Calculated properties

According to WC, ordered CdS0.2Te0.2Se0.6 [P1, #1] (remark: doubtful: it includes the strain energy of another functional's geometry) has a heat of formation of -0.5 eV per atom.